splitting of CH3CH* into co-products CH3* and CH* on the (0001) face of ruthenium / harmonic transition-state theory on rev-vdW-DF2 (remark: this method missed its lab check on barriers) / log10(kf/s⁻¹) at 200 °C: 3.3 / log10(kf/s⁻¹) at 300 °C: 5.0 / log10(kf/s⁻¹) at 400 °C: 6.3 / log10 of the reverse rate coefficient in s⁻¹ per surface site at 300 °C, for unit coverages of the reacting species: 0.3
SiI2(ads) → SiI(ads) + I(ads) on Si-terminated tetragonal MoSi2(112) / harmonic transition-state theory on optB88-vdW//rev-vdW-DF2 (remark: the same calculation in rev-vdW-DF2 missed its lab check on barriers; a pose with a barely broken bond is lower) / log10(kf/s⁻¹) at 200 °C: 11.7 / log10(kf/s⁻¹) at 300 °C: 11.8 / log10(kf/s⁻¹) at 400 °C: 11.8
the reaction IrCl(CO)3* + BH2* → Ir(CO)3* + BH2Cl* on Ir(111) / harmonic transition-state theory on rev-vdW-DF2 (remark: this method missed its lab check on barriers; only an estimate, as no saddle converged; further bonds break past the saddle) / common logarithm of the rate constant of the forward reaction in s⁻¹ per site, at 200 °C and unit coverages: 7.1 / common logarithm of the rate constant of the forward reaction in s⁻¹ per site, at 300 °C and unit coverages: 8.1 / common logarithm of the rate constant of the forward reaction in s⁻¹ per site, at 400 °C and unit coverages: 8.7 / log10 of the reverse rate coefficient in s⁻¹ per surface site at 300 °C, for unit coverages of the reacting species: 8.0
reaction Ti(N(CH3)2)3* → Ti(N(CH3)2)2* + N(CH3)2* on Si-terminated C49-TiSi2(021) (axes a < c < b) / harmonic transition-state theory on rev-vdW-DF2 (remark: this method missed its lab check on barriers) / log10(kf/s⁻¹) at 200 °C: 11.2 / log10(kf/s⁻¹) at 300 °C: 11.5 / log10(kf/s⁻¹) at 400 °C: 11.7 / log10 of the reverse rate coefficient in s⁻¹ per surface site at 300 °C, for unit coverages of the reacting species: 5.7
surface reaction CH3NHCH_ads → CH3NHC_ads + H_ads on single-crystal Cu(111) / harmonic transition-state theory on rev-vdW-DF2 (remark: this method missed its lab check on barriers) / log10(kf/s⁻¹) at 200 °C: 6.2 / log10(kf/s⁻¹) at 300 °C: 7.3 / log10(kf/s⁻¹) at 400 °C: 8.1 / log10 of the reverse rate coefficient in s⁻¹ per surface site at 300 °C, for unit coverages of the reacting species: 7.5
decomposition of surface-bound RuCl4 to RuCl3* and Cl* on Ru/Si-terminated CsCl-type RuSi (110) / harmonic transition-state theory on optB88-vdW//rev-vdW-DF2 (remark: the same calculation in rev-vdW-DF2 missed its lab check on barriers; further bonds break past the saddle) / log10(kf/s⁻¹) at 200 °C: 9.2 / log10(kf/s⁻¹) at 300 °C: 9.9 / log10(kf/s⁻¹) at 400 °C: 10.4 / log10 of the reverse rate coefficient in s⁻¹ per surface site at 300 °C, for unit coverages of the reacting species: 9.5 / log10 of the reaction probability per incident gas molecule at 300 °C: 0.0
the reaction SiICH3* → CH3* + SiI* on Si-terminated NbSi2(10-12) / harmonic transition-state theory on RPBE//rev-vdW-DF2 (remark: the surface itself rearranges) / log10(kf/s⁻¹) at 200 °C: 0.5 / log10(kf/s⁻¹) at 300 °C: 2.5 / log10(kf/s⁻¹) at 400 °C: 4.0
NH3* → NH2* + H* on Mo(110) already carrying 4.5 × 10¹⁴ N(CH3)2/cm², in-plane cell area 1.12 nm² / harmonic transition-state theory on optB88-vdW//rev-vdW-DF2 (remark: the same calculation in rev-vdW-DF2 missed its lab check on clean surfaces' barriers; the layer rearranges into a higher form than its reference, and a lower one may exist; the barrier may be too high, as the path starts above the reactants' lowest state) / log10(kf/s⁻¹) at 200 °C: 5.6 / log10(kf/s⁻¹) at 300 °C: 6.7 / log10(kf/s⁻¹) at 400 °C: 7.5 / log10 of the reverse rate coefficient in s⁻¹ per surface site at 300 °C, for unit coverages of the reacting species: -2.0
reaction W((CH3)3CN)2(CH3NCH2)(N(CH3)2)* → W((CH3)3CN)2(N(CH3)2)* + CH3NCH2* on W(110) / harmonic transition-state theory on r2SCAN+rVV10//rev-vdW-DF2 (remark: the same calculation in rev-vdW-DF2 missed its lab check on barriers; the barrier may be too low, as DFT didn't follow the whole path; an earlier saddle may be higher) / log10(kf/s⁻¹) at 200 °C: 9.5 / log10(kf/s⁻¹) at 300 °C: 10.2 / log10(kf/s⁻¹) at 400 °C: 10.7 / log10 of the reverse rate coefficient in s⁻¹ per surface site at 300 °C, for unit coverages of the reacting species: 0.9
bond-breaking step that turns adsorbed CNH2 into adsorbed CNH plus hydrogen adatom on Al/Ir-terminated IrAl(110) / harmonic transition-state theory on rev-vdW-DF2 (remark: this method missed its lab check on barriers) / log10(kf/s⁻¹) at 200 °C: 1.0 / log10(kf/s⁻¹) at 300 °C: 3.1 / log10(kf/s⁻¹) at 400 °C: 4.6 / log10 of the reverse rate coefficient in s⁻¹ per surface site at 300 °C, for unit coverages of the reacting species: -0.9
*Al(C2H5)3F → *Al(C2H5)3 + *F on Al3Ti(110) (Al-terminated) / harmonic transition-state theory on RPBE//rev-vdW-DF2 (remark: only an estimate, as no saddle converged; a reactant or product has no intact minimum) / log10(kf/s⁻¹) at 200 °C: 6.2 / log10(kf/s⁻¹) at 300 °C: 7.5 / log10(kf/s⁻¹) at 400 °C: 8.4
SiHCl3* → SiCl3* + H* on Si-precovered Ni/Si-terminated NiSi(111) (2.6 Si/nm²), in-plane cell area 1.16 nm² / harmonic transition-state theory on RPBE//rev-vdW-DF2 (remark: may be too fast, as any rise to the separated fragments isn't counted; the reactant is unbound in this method, so this means little) / log10(kf/s⁻¹) at 200 °C: 4.3 / log10(kf/s⁻¹) at 300 °C: 5.6 / log10(kf/s⁻¹) at 400 °C: 6.5
reaction tmeda* → CH3N(CH3)CH2CHN(CH3)CH3* + H* on Al/Co-terminated CoAl(110), tmeda: tetramethylethylenediamine / harmonic transition-state theory on RPBE//rev-vdW-DF2 (remark: the barrier may be too low, as DFT didn't follow the whole path; the reactant is unbound in this method, so this means little) / log10(kf/s⁻¹) at 200 °C: 7.0 / log10(kf/s⁻¹) at 300 °C: 8.1 / log10(kf/s⁻¹) at 400 °C: 8.9
reaction Al(C2H5)2(Cp)* → Al(C2H5)2* + (Cp)* on Al-terminated γ-TiAl(110) / harmonic transition-state theory on rev-vdW-DF2 (remark: this method missed its lab check on barriers; no saddle was found on the path; a reactant or product has no intact minimum; further bonds break past the saddle) / log10(kf/s⁻¹) at 200 °C: 10.8 / log10(kf/s⁻¹) at 300 °C: 11.3 / log10(kf/s⁻¹) at 400 °C: 11.7 / log10 of the reaction probability per incident gas molecule at 300 °C: 0.0
Si(CH3)3* → Si(CH3)2* + CH3* on Al-terminated θ-CuAl2(001) / harmonic transition-state theory on rev-vdW-DF2 (remark: this method missed its lab check on barriers) / log10(kf/s⁻¹) at 200 °C: 2.7 / log10(kf/s⁻¹) at 300 °C: 4.5 / log10(kf/s⁻¹) at 400 °C: 5.7 / log10 of the reverse rate coefficient in s⁻¹ per surface site at 300 °C, for unit coverages of the reacting species: 3.1
the reaction O2* → 2 O* on Rh(111) precovered with 6.0 Cl per nm², 1.01 nm² cell / harmonic transition-state theory on rev-vdW-DF2 (remark: this method missed its lab check on clean surfaces' barriers) / log10(kf/s⁻¹) at 200 °C: 10.0 / log10(kf/s⁻¹) at 300 °C: 10.5 / log10(kf/s⁻¹) at 400 °C: 10.9 / log10 of the reverse rate coefficient in s⁻¹ per surface site at 300 °C, for unit coverages of the reacting species: -6.6
PF* → F* + P* on Co/Si-terminated CoSi(100) / harmonic transition-state theory on rev-vdW-DF2 (remark: this method missed its lab check on barriers) / log10(kf/s⁻¹) at 200 °C: 10.3 / log10(kf/s⁻¹) at 300 °C: 10.7 / log10(kf/s⁻¹) at 400 °C: 11.0 / log10 of the reverse rate coefficient in s⁻¹ per surface site at 300 °C, for unit coverages of the reacting species: 1.6
SiH3I(ads) → SiH2I(ads) + H(ads) on Si-terminated tetragonal WSi2(112) / harmonic transition-state theory on RPBE//rev-vdW-DF2 (remark: DFT didn't follow the whole path; the reactant is unbound in this method, so this means little) / log10(kf/s⁻¹) at 200 °C: 9.2 / log10(kf/s⁻¹) at 300 °C: 9.7 / log10(kf/s⁻¹) at 400 °C: 10.1
Mo(NH)F4* → MoF4* + NH* on the Mo/N-terminated β-Mo2N(001) surface / harmonic transition-state theory on r2SCAN+rVV10//rev-vdW-DF2 (remark: the same calculation in rev-vdW-DF2 missed its lab check on barriers) / log10(kf/s⁻¹) at 200 °C: -3.7 / log10(kf/s⁻¹) at 300 °C: -0.7 / log10(kf/s⁻¹) at 400 °C: 1.4
EtCp + O → cyclo[C(CHCH3)CHCHCHCH] + OH (all species adsorbed on Ni(111)) / harmonic transition-state theory on optB88-vdW//rev-vdW-DF2 (remark: the same calculation in rev-vdW-DF2 missed its lab check on barriers; the barrier may be too low, as DFT didn't follow the whole path) / common logarithm of the rate constant of the forward reaction in s⁻¹ per site, at 200 °C and unit coverages: 3.9 / common logarithm of the rate constant of the forward reaction in s⁻¹ per site, at 300 °C and unit coverages: 5.4 / common logarithm of the rate constant of the forward reaction in s⁻¹ per site, at 400 °C and unit coverages: 6.6 / log10 of the reverse rate coefficient in s⁻¹ per surface site at 300 °C, for unit coverages of the reacting species: 4.7
surface reaction CH3NH_ads → CH3_ads + NH_ads on CoSi2(111), Si termination / harmonic transition-state theory on optB88-vdW//rev-vdW-DF2 (remark: the same calculation in rev-vdW-DF2 missed its lab check on barriers) / log10(kf/s⁻¹) at 200 °C: -10.4 / log10(kf/s⁻¹) at 300 °C: -6.1 / log10(kf/s⁻¹) at 400 °C: -3.1 / log10 of the reverse rate coefficient in s⁻¹ per surface site at 300 °C, for unit coverages of the reacting species: -4.4
reaction Ru(EtCp)2* + H* → Ru(EtCp)* + EtCpH* on Al-terminated RuAl(100), EtCpH: 1-ethylcyclopentadiene / harmonic transition-state theory on r2SCAN+rVV10//rev-vdW-DF2 (remark: the same calculation in rev-vdW-DF2 missed its lab check on barriers; only an estimate, as no saddle converged) / common logarithm of the rate constant of the forward reaction in s⁻¹ per site, at 200 °C and unit coverages: -11.6 / common logarithm of the rate constant of the forward reaction in s⁻¹ per site, at 300 °C and unit coverages: -7.4 / common logarithm of the rate constant of the forward reaction in s⁻¹ per site, at 400 °C and unit coverages: -4.5 / log10 of the reverse rate coefficient in s⁻¹ per surface site at 300 °C, for unit coverages of the reacting species: -20.1
reaction Ti(CH3CH(CH3)OH)(CH3CH(CH3)O)2N* → Ti(CH3CH(CH3)O)2N* + CH3CH(CH3)OH* on N/Ti-terminated TiN(100) / harmonic transition-state theory on r2SCAN+rVV10//rev-vdW-DF2 (remark: the same calculation in rev-vdW-DF2 missed its lab check on barriers) / log10(kf/s⁻¹) at 200 °C: 8.3 / log10(kf/s⁻¹) at 300 °C: 9.2 / log10(kf/s⁻¹) at 400 °C: 9.8 / log10 of the reverse rate coefficient in s⁻¹ per surface site at 300 °C, for unit coverages of the reacting species: 12.1
*H2O → *OH + *H on Mo3Si(110) (Si-terminated) / harmonic transition-state theory on r2SCAN+rVV10//rev-vdW-DF2 (remark: the same calculation in rev-vdW-DF2 missed its lab check on barriers) / log10(kf/s⁻¹) at 200 °C: 3.8 / log10(kf/s⁻¹) at 300 °C: 5.3 / log10(kf/s⁻¹) at 400 °C: 6.4 / log10 of the reverse rate coefficient in s⁻¹ per surface site at 300 °C, for unit coverages of the reacting species: 2.1 / log10 of the reaction probability per incident gas molecule at 300 °C: -4.7